crystal & space group & system & method & remark & result \\
\hline
reaction Ni(dmap)* → Ni* + dmap* on Al-terminated Ni2Al3(10-11) & - & dmap: 1-dimethylamino-2-propoxide & harmonic transition-state theory on r2SCAN+rVV10//rev-vdW-DF2 & the same calculation in rev-vdW-DF2 missed its lab check on barriers; an earlier saddle may be higher & log10(k_f/s⁻¹) at 200 °C 2.9; log10(k_f/s⁻¹) at 300 °C 4.6; log10(k_f/s⁻¹) at 400 °C 5.8; log10 of the reverse reaction rate per site in s⁻¹ at unit coverages and 300 °C 7.9 \\
reaction in water of the OH⁻ anion with the silicon nitride model compound SiF3-N(SiH3)2 to break the Si–N bond & - & 6 additional explicit water molecules, 1 M etchant, associative mechanism & PBE0-D3(BJ)/SMD//B3LYP-D4 & this method missed its lab check; the change with temperature is unreliable; ωB97M-V's Si-N barriers are far below those from measured etch rates & log10 of the reaction rate per bond in 1/s from the Eyring equation at 80 °C with 1 M etchant 1.7 \\
gaseous SiH2=NH & - & name: silanimine & G0W0@ωB97X-D3(BJ)//ωB97X-D3(BJ) & - & IE of occupied level 1, numbered from the top with degenerate levels merged 10.1 eV; IE of occupied level 2, numbered from the top with degenerate levels merged 10.2 eV; IE of occupied level 3, numbered from the top with degenerate levels merged 13.6 eV; IE of occupied level 4, numbered from the top with degenerate levels merged 14.9 eV; IE of occupied level 5, numbered from the top with degenerate levels merged 18.0 eV \\
P at the Σ11 (332) symmetric tilt boundary about [1-10] in fcc Cu & - & taking the place of copper atoms, 3.34 solute atoms per square nanometre & LAK + Landauer transport & the same calculation in r2SCAN missed its lab check on pure metals' clean boundaries; may not be converged & increase in resistance-area product over the clean boundary 0.211 fΩ m²; resistance-area product 0.398 fΩ m²; average electron reflection coefficient 30.9 %; Landauer conductance divided by cross-sectional area 0.7752 ×10¹⁵ S/m² \\
α-cristobalite SiO2(101) with a single-silanol density of 4.9 nm⁻² & - & band of the wag of CH2 bonded to C and N (the higher in wavenumber of 2 such; one mode per cell) at the reacting site after the step O-H* + SiMe3(NEt2) → O-SiMe2(NEt2)* + CH4, in-plane cell area of 1.6 nm² & r2SCAN+rVV10 & not checked against measurements; the product may have lower forms & surface-normal component of the infrared intensity per cell 0.9 km/mol \\
beta-Ga2O3 & C2/m & Ca on Ga's site next to a vacancy of O, charge 0, spin 1/2, on the O site with 3 Ga at a mean 1.91 Å and the Ga site with 6 O at a mean 2.00 Å, about C1 symmetry, nucleus: Ca with 5 O at 2.14 to 2.31 Å, part of the defect, 3.21 Å from the atom with the most spin & hybrid DFT (HSE06) & this charge is never the stable one; the isotropic part lacks core polarization & principal ⁴³Ca hyperfine coupling smallest in magnitude -24.4 MHz; ⁴³Ca hyperfine tensor eigenvalue of intermediate absolute value -24.4 MHz; largest-magnitude principal value of the ⁴³Ca hyperfine tensor -33.6 MHz \\
single-layer AlGaSeTe2 with the α-In2Se3 structure, layer sequence Te–Al–Se–Ga–Te from the bottom & - & polar starting point (bottom metal in tetrahedra, top metal in octahedra), relaxed & DFT (r2SCAN) & not checked against measurements; the polar form is unstable; another form is lower than the polar one & valence band edge referenced to the upper vacuum level -5.728 eV; energy of the conduction band bottom with the top-side vacuum level set to zero -4.828 eV \\
single O2 molecule in an interstitial position in amorphous 5:1 Ga-Zn oxide & - & void-adjacent site whose q = 0 configuration is triplet O2 with neither O metal-bound & DD-PBE0 & a learned potential made the glass; not checked against measurements, and a related check on crystals missed; one site in one model & U_eff 0.03 eV \\
BAs & F-43m & under (001)[100] shear, all other stress components relaxed & DFT (r2SCAN) & - & strain perpendicular to the slip plane at a shear strain of 21% 3.3 %; strain perpendicular to the slip plane at a shear strain of 24.5% 4.0 %; strain perpendicular to the slip plane at a shear strain of 28% 4.9 %; strain perpendicular to the slip plane at a shear strain of 31.5% 5.6 %; strain perpendicular to the slip plane at a shear strain of 35% 6.5 %; strain perpendicular to the slip plane at a shear strain of 37.2% 6.7 % \\
the first transition state in the aqueous cleavage of the Si-Sb bond of Si(OH)3-SbH2 (a cluster model of antimony-doped silicon) by water & - & 3 further explicit waters, in pure water, associative path; at this point: Si-O forms & B3LYP-D4/C-PCM & - & silicon–antimony separation along the bond to the leaving group 2.591 Å; imag. freq. (abs. value) 104 1/cm; incipient Si–O bond length 2.274 Å; angle between the forming bond and the leaving-group bond 80 deg \\
pristine In0.5Ga0.5As(110) & - & etch step NF3(g) → F (on 1 In) + NF2 (on 1 As) (NF3 breaking its N-F bond), simulation cell of 1.46 nm² & r2SCAN+rVV10 & not checked against measurements; the alloy is an ordered stand-in & E(TS) − E(adsorbed reactants) 0.07 eV; E_TS (relative to separated reactants) -0.16 eV; backward activation energy E_a,b 1.68 eV; overall reaction barrier, taken as the greatest climb from any state to one after it 0.07 eV \\
loss of one Cl atom from adsorbed MoOCl3 to the Mo(321) surface, leaving MoOCl2* and Cl* & - & - & r2SCAN+rVV10//rev-vdW-DF2 & the same calculation in rev-vdW-DF2 missed its lab check; it probably has a faster way to split; no saddle, as the path falls straight to the products & maximum energy along the proposed reaction path, relative to the adsorbed reactant 0.02 eV \\
Br-doped 2H-MoTe2 (P63/mmc) with 1.56% of Te sites substituted (4.1×10²⁰ cm⁻³) & - & bulk, neutral dopants in a periodic supercell, pristine r2SCAN+rVV10 lattice constants, 3m site symmetry & r2SCAN on r2SCAN+rVV10 geometries & the same calculation in HSE06 missed its lab check; another form is close in energy, and other methods may prefer it & relative SOC correction to m_opt for the undoped host with rigid bands at the same electron concentration n 2 % \\
aqueous conversion of [Bi(NO3)(OH)(H2O)5]⁺ (distorted pentagonal bipyramidal, singlet, ligand bound by 1 O) to [Bi(NO3)(OH)(H2O)3]⁺ (square pyramidal, singlet, ligand bound by 1 O) & - & balanced by liquid water; ligand, in any protonation state: nitrate & PBE0-D3(BJ)/SMD//B3LYP-D4 with no outer waters & not checked against measurements & standard Gibbs energy difference (products − reactants) at 25 °C -8.7 kJ/mol \\
layered hexagonal (held flat) ZnO with Ca on 25% of the cation sites & - & clamped to the wurtzite phase's (0001) plane at +1% biaxial strain, one quasi-random Zn36Ca12O48 cell & r2SCAN+rVV10 & - & Zn effective coordination number 3.4; average bond length of Zn 1.943 Å; Ca effective coordination number 4.6; average bond length of Ca 2.213 Å; O effective coordination number 3.4; average bond length of O 1.988 Å \\
Al3Sc & Pm-3m & iridium atoms randomly occupying aluminum lattice sites, 12.0 defects per 100 lattice sites, i.e. 16% of the Al sublattice & LDA on PBEsol geometries & - & g(E_F), electronic density of states per atom at the Fermi level 0.43 states/(eV atom) \\